Calculated properties

crystal & space group & system & functional & remark & result \\
\hline
the reaction H2O2* → 2 OH* on Ir(111) precovered with 2.9 CH2CHCH2 per nm² & - & 1.03 nm² cell & harmonic transition-state theory on RPBE//rev-vdW-DF2 & - & decadic logarithm of the forward rate coefficient in s⁻¹ at 200 °C 8.9; decadic logarithm of the forward rate coefficient in s⁻¹ at 300 °C 9.5; decadic logarithm of the forward rate coefficient in s⁻¹ at 400 °C 10.0; log10(k_rev/s⁻¹) at 300 °C, per site at unit coverages -7.9 \\
Y₂O₃ glass & - & one He atom, at one cell's bottleneck, in a ring of 3 Y and 3 O atoms, centred 1.68 Å from the nearest atom of the undisturbed glass, closest contact He to O 2.08 Å & r2SCAN+rVV10 & a learned potential made the glass; bonds of the glass change & hop distance over the barrier 5.1 Å; maximum net host-atom displacement Δr_max for the jump 0.8 Å; single-hop migration barrier from the shallower site (coarser settings) 1.05 eV; E_m of that single hop from its lower-energy site (coarser settings) 1.29 eV \\
bilayer of H-MoSTe (S-Mo-Te from the bottom) in AbA BcB stacking & - & stacking notation starts at the bottom, capitals mark anions & optB86b-vdW & not checked against measurements; rough, as the gap is nearly or fully closed & electrostatic potential of the top vacuum region relative to the bottom one 2539.5 mV; interlayer shear mode of rigid layers 20.1 cm^-1; interlayer breathing mode frequency in the rigid-layer approximation 30.3 cm^-1 \\
Cl-substituted α-quartz SiO₂(0001) (4.9 O nm⁻² removed from the clean siloxane surface, 2 Cl added per O removed) & - & 1.44 nm^2 surface supercell & r2SCAN+rVV10 & a rebuilt layer, which a real surface needn't reach & no. of broken back bonds (whole cell) 15 \\
amorphous oxide with a metal composition of In:Ga:Zn = 3:1:1 & - & O atom (bonded to 3 In at 2.06 to 2.08 Å), quenched sample no. 5, free of defects & LAK on r2SCAN geometries & such values missed their lab check; a learned potential made the glass & ¹⁷O NMR quadrupolar coupling parameter C_Q 2.81 MHz \\
a single Al adatom at a B step (with a triangular microfacet) of Ru(0001) & - & - & transition-state theory on RPBE with PBEsol's prefactor & the same calculation in r2SCAN+rVV10 missed its lab check on barriers; the prefactor is assumed, and may be tenfold off & rate constant k(25 °C) per path for descent of the step by the exchange mechanism 260 s⁻¹; rate constant k(100 °C) per path for descent of the step by the exchange mechanism 28000 s⁻¹; rate constant k(250 °C) per path for descent of the step by the exchange mechanism 6.1e+06 s⁻¹; rate constant k(400 °C) per path for descent of the step by the exchange mechanism 1.2e+08 s⁻¹ \\
bare α-MoO3(010) & - & ligand transfer O* + WOF4 → O-WOF3* + F*, which hands F to a top Mo atom (originally bonded to 6 O), 1.29 nm² cell & transition-state theory on HSE06-D3(BJ)//r2SCAN+rVV10 & not checked against measurements; a higher saddle may lie on the way; a lower path may exist; the slab may be too thin & log10 of the gas-surface reaction rate per open site in s⁻¹ at 1 Torr and 150 °C, gas phase as the initial state -8.4; log10 of the gas-surface reaction rate per open site in s⁻¹ at 1 Torr and 250 °C, gas phase as the initial state -6.8; log10 of the gas-surface reaction rate per open site in s⁻¹ at 1 Torr and 350 °C, gas phase as the initial state -5.7; log10 of the kinetic constant in s⁻¹ for the adsorbed molecule passing over the barrier at 150 °C -2.9; log10 of the kinetic constant in s⁻¹ for the adsorbed molecule passing over the barrier at 250 °C -0.1; log10 of the kinetic constant in s⁻¹ for the adsorbed molecule passing over the barrier at 350 °C 1.9 \\
gaseous InH2(OMe) & - & name: dihydrido(methoxo)indium & binary-encounter-Bethe (BEB) theory on G0W0 levels//ωB97X-D3(BJ) & not checked against measurements & k_iz (Maxwellian, T_e = 2 eV) 2.6e-16 m³/s; k_iz (Maxwellian, T_e = 3 eV) 2.1e-15 m³/s; k_iz (Maxwellian, T_e = 5 eV) 1.3e-14 m³/s; k_iz (Maxwellian, T_e = 10 eV) 6.9e-14 m³/s \\
LiF(100) surface & - & ligand transfer F* + SOCl2 → Cl* + SOFCl, which hands Cl to a top Li atom (originally bonded to 5 F), 1.18 nm^2 surface supercell & transition-state theory on RPBE//r2SCAN+rVV10 & r2SCAN+rVV10 missed its lab check on barriers; a lower path may exist & log10 of the gas-surface reaction rate per open site in s⁻¹ at 1 Torr and 150 °C, gas phase as the initial state -16.0; log10 of the gas-surface reaction rate per open site in s⁻¹ at 1 Torr and 250 °C, gas phase as the initial state -12.9; log10 of the gas-surface reaction rate per open site in s⁻¹ at 1 Torr and 350 °C, gas phase as the initial state -10.7 \\
regular Si atom (as a self-trapping site) near the interface of HfO2/SiO2 on Si(001) (model 2) & - & 1.6 Å into the amorphous SiO2 from interface 3, the second interface of SiO2 with HfO2, at a site bonded to 4 O, Fermi level at the VBM of Si & HISS & one site in one model; not checked against measurements & formation energy for charge 0 with the neutral as-built site as zero 0.00 eV \\
Rh & Fm-3m & cleavage through a sheet of Sc on Rh sites in the (111) plane, 4.0 Sc per nm² or 1 per 4 primitive cells of the plane, neutral cell, cut between atomic planes 2.19 Å apart & PBEsol on rescaled r2SCAN geometries & not checked against measurements; may be of another magnetic state & relaxed W_sep (total for the two surfaces) 4.67 J/m² \\
alpha-AlF₃ & - & aluminum-site niobium (Nb(Al)) & r2SCAN with HSE06 band edges & less sure for a partly filled d or f shell; an unsure finite-size correction; the host's gap may be too narrow & (2+/+) charge transition level above the VBM 3.89 eV; (2+/+) charge transition level below the CBM 6.63 eV \\
Nb(CH₃)₃Cl₂/NbSi₂(101̄2) (Si termination, N(CH₃)₂ precoverage 3.3 nm⁻²) & - & cell cross-section 1.53 nm^2 & r2SCAN+rVV10//rev-vdW-DF2 & the same calculation in rev-vdW-DF2 missed its lab check on clean surfaces; the layer rearranges into a higher form than its reference, and a lower one may exist; the search may have missed a lower arrangement of the layer & E_ads (negative if bound) -0.94 eV; ΔΔE_ads vs. clean surface (positive = weaker binding) 0.74 eV \\
monoclinic HfO₂ & - & fluorine–indium complex (F(O)–In(Hf)), lowest-energy configuration for each charge state & HSEsol & not checked against measurements & lowest principal value of the force dipole tensor at defect charge q = 0 (positive when it dilates the crystal) 1.5 eV; P_2 (q = 0), elastic dipole tensor eigenvalue with P_1 ≤ P_2 ≤ P_3 (positive for expansion) 3.9 eV; highest principal component of the elastic dipole tensor, P_max (charge state 0, positive for expansion of the host) 6.3 eV \\
uncoated RuAl(110) substrate & - & ordered monolayer of the thiol C12H26S (R-SH → RS* + ½ H2, R = dodecyl), Γ = 3.19 molecules nm⁻², 2/cell & rev-vdW-DF2 & r2SCAN+rVV10's magnetism here may be an artefact & number of gauche torsions along the tails, N_g 0 per cell; mean molecule–substrate bond count 2.5 per molecule; average S(molecule)–Ru(surface) bond distance 2.33 Å; adsorbate–surface S–Al bond length 2.69 Å \\
c-In₂O₃ & - & zirconium–oxygen complex (Zr(In)–Oᵢ), charge -1, C1 symmetry, local vibrational mode: the 3rd highest of 5, mostly of atoms other than the defect's O & PBEsol at r2SCAN's lattice & its lab check passed, but had no case like this; may lie within the host's longitudinal optical band & harmonic wavenumber for a supercell of 80 lattice sites with single-k-point sampling 660 cm^-1 \\